Simulation summary

InSbSe3, Ti substituting for In in a sheet, 1 in 4; HISS; theoretical width of the largest electronic gap close to E_F 1.045 eV; theoretical gap between the highest occupied and lowest unoccupied levels 1.045 eV; M_tot per cell 1 Bohr magnetons; largest on-site spin moment 0.931 Bohr magnetons
Co3Fe4 in R-3m, (0001) surface, 17.0 Å film; HSEsol; work function φ 4.0 eV